Calculated properties

Ni₃P (space group P1, triclinic) by GGA-PBEsol => density of states within about 0.4 eV of the Fermi energy 0.634 states/eV per atom
CaCo6Sb4 (space group P-6m2) by vdW-DF-cx => density of states within about 0.4 eV of the Fermi energy 1.010 states/eV per atom, spin polarization near EF -14.33 %, largest local spin magnetic moment μ_spin 0.391 μ_B
NbRh3 (space group Pm-3m), Pd substituting for Rh, 8.33% Pd by LDA (VWN) => density of states within about 0.4 eV of the Fermi energy 0.652 states/eV per atom
Au₅Ag₂Zn₅ (space group C2/m, monoclinic) by HSE => density of states within about 0.4 eV of the Fermi energy 0.248 states/eV per atom
La5Ga2Sn (space group I4/mcm) by r²SCAN => density of states within about 0.4 eV of the Fermi energy 0.980 states/eV per atom
TiSi₄TaC₆ (space group P3m1, trigonal), neutral Va_{C} defect (site 4 of 6), supercell of 48 atoms by r2SCAN+SOC => density of states within about 0.4 eV of the Fermi energy 0.202 states/eV per atom
Sc3InN2 (space group P63/mmc), P substituting for N, 6.25% P by OFR2 => density of states within about 0.4 eV of the Fermi energy 0.320 states/eV per atom
Hf₂TaTe₆ (space group C2/m, monoclinic) by r2SCAN+D3(BJ) => density of states within about 0.4 eV of the Fermi energy 0.418 states/eV per atom
TiTa₂VC₃ (space group R3m, rhombohedral) by optPBE-vdW (remark: doubtful: the average over energy may be far from the value at the Fermi level itself, and can even change the other way) => density of states within about 0.4 eV of the Fermi energy 0.561 states/eV per atom
HfTaS₂Se₂ (space group P3m1, trigonal), P_{S} defect (next to 3 Hf), site fraction 1/8 by HSE06+D3(BJ) => density of states within about 0.4 eV of the Fermi energy 0.284 states/eV per atom
Y₆Si₂PTe₃ (space group C2/m, monoclinic), neutral Cᵢ defect, supercell of 36 atoms by vdW-DF3-opt1 => density of states within about 0.4 eV of the Fermi energy 0.270 states/eV per atom
TiVW4N6 (space group Pm), neutral C interstitial, 24-atom cell by rev-vdW-DF2 => density of states within about 0.4 eV of the Fermi energy 0.380 states/eV per atom